First-principles data

antiperovskite Ce3InN / DFT (r2SCAN) / density 7.33 g/cm³ / energy above competing phases -79 meV/atom / cohesive energy 4.83 eV/atom / states at Fermi level 0.85 per eV per atom
As2O2S in Pmn2_1 / rev-vdW-DF2 / density 3.81 g/cm³ / energy above competing phases 53 meV/atom
FrRbHfF6 in Cm / DFT (r2SCAN) / density 4.89 g/cm³ / energy above competing phases 44 meV/atom
NaTlO in P6_3mc / DFT (r2SCAN) / density 6.68 g/cm³ / energy above competing phases 15 meV/atom
FePt2Zn in I4/mmm / DFT (r2SCAN) / density 15.05 g/cm³ / energy above competing phases 0 meV/atom / cohesive energy 4.86 eV/atom / states at Fermi level 0.21 per eV per atom
Hf5TaGa4 in P4/m / DFT (r2SCAN) / density 12.04 g/cm³ / cohesive energy 5.61 eV/atom / states at Fermi level 0.79 per eV per atom
Sc3AlO in Pm-3m / DFT (PBE) / density 3.50 g/cm³ / cohesive energy 5.24 eV/atom / states at Fermi level 0.68 per eV per atom
LiAl(BH4)4 in P-4 / r2SCAN+rVV10 / density 0.90 g/cm³ / energy above competing phases -5 meV/atom / cohesive energy 3.27 eV/atom
Li2AgF4 in Aea2 / DFT (r2SCAN) / density 3.69 g/cm³ / energy above competing phases 64 meV/atom / cohesive energy 3.68 eV/atom
OsCuAl2 in Cmme / DFT (r2SCAN) / density 9.60 g/cm³ / energy above competing phases 75 meV/atom / cohesive energy 5.20 eV/atom / states at Fermi level 0.37 per eV per atom
NiTaTe in P2_1/m / DFT (PBE) / density 9.57 g/cm³ / energy above competing phases 109 meV/atom / cohesive energy 5.36 eV/atom / states at Fermi level 0.63 per eV per atom
HgNiF6 in R-3 / r2SCAN+U / density 6.16 g/cm³ / energy above competing phases -43 meV/atom
NaHg2O2I in P6222 / r2SCAN+rVV10 / density 7.62 g/cm³ / energy above competing phases -36 meV/atom / cohesive energy 2.47 eV/atom
Tl2ZnSe4 in I-4 / DFT (r2SCAN) / density 6.60 g/cm³ / energy above competing phases 37 meV/atom / cohesive energy 2.67 eV/atom
LiNbF6 in R-3 / DFT (r2SCAN) / density 3.31 g/cm³ / energy above competing phases -84 meV/atom / cohesive energy 5.04 eV/atom
Al(OH)3 in R3c / r2SCAN+rVV10 / density 2.74 g/cm³ / energy above competing phases 26 meV/atom / cohesive energy 4.66 eV/atom [measured: Al(OH)3 (P21/c): cohesive energy = 716.42 kcal/mol (enthalpy of atomisation at 298.15 K); Al(OH)3 (bayerite (β), monoclinic, P21/c): density = 2.53 g/cm³]
Cs2NaEuCl6 in Fm-3m / DFT (PBE) / density 3.26 g/cm³ / energy above competing phases -10 meV/atom / cohesive energy 3.34 eV/atom / states at Fermi level 1.10 per eV per atom
As2O3 in Fdd2 / r2SCAN+rVV10 / density 3.93 g/cm³ / energy above competing phases 21 meV/atom / cohesive energy 4.21 eV/atom [measured: As2O3 (phase not stated): cohesive energy = 4.16 eV per atom (heats of formation); As2O3 (phase not stated): density = 3.865 g/cm³ (289 K, specific gravity 60/60 F)]
RbCoF4 in P4/mmm / r2SCAN+U / density 3.89 g/cm³
H-phase Ti2CS / DFT (PBE) / density 4.64 g/cm³ / energy above competing phases -112 meV/atom / cohesive energy 6.64 eV/atom / states at Fermi level 0.24 per eV per atom [measured: density = 4.644 g/cm³ (Ti4C2S2 type, 298 K, theoretical density)]
orthorhombic CsSrCl3 in Pnma / DFT (PBE) / density 2.97 g/cm³ / cohesive energy 3.68 eV/atom
ZrPtAl in Pnma / DFT (r2SCAN) / density 9.79 g/cm³ / cohesive energy 6.12 eV/atom / states at Fermi level 0.503 per eV per atom
CrOCl in Pmmn / r2SCAN+U+rVV10 / density 3.62 g/cm³ [measured: density = 3.5 g/cm³]
Ag4Fe5O10 in P-1 / r2SCAN+U / density 5.91 g/cm³ / energy above competing phases 55 meV/atom / states at Fermi level 0.33 per eV per atom
YNiBi2 in P4/nmm / DFT (r2SCAN) / density 9.76 g/cm³ / energy above competing phases 63 meV/atom / cohesive energy 3.84 eV/atom / states at Fermi level 0.54 per eV per atom
Co2SiO4 in Pmn2_1 / r2SCAN+U / density 3.89 g/cm³ / energy above competing phases 17 meV/atom [measured: Co2SiO4 (orthorhombic, Pnma): density = 4.63 g/cm³ (298 K)]
Al2SiO5 in P-1 / DFT (r2SCAN) / density 3.66 g/cm³ / energy above competing phases 104 meV/atom / cohesive energy 6.36 eV/atom [measured: Al2SiO5 (andalusite, Pnnm): density = 3.145 g/cm³ (single crystal, 298 K)]
LiAgO in Cmme / DFT (r2SCAN) / density 5.92 g/cm³ / cohesive energy 3.48 eV/atom
Tl3TaS4 in P6_3 / DFT (PBE) / density 4.91 g/cm³ / energy above competing phases 4 meV/atom / cohesive energy 4.01 eV/atom
BiOF in P4/nmm / DFT (r2SCAN) / density 10.13 g/cm³ / energy above competing phases 167 meV/atom [measured: density = 9.1 g/cm³ (E0_1 type)]
Li3Sc3Nb2C4 in R-3m / DFT (PBEsol) / density 3.56 g/cm³ / states at Fermi level 0.41 per eV per atom
Fe2NBr3 in Immm / r2SCAN+U+rVV10 / density 4.10 g/cm³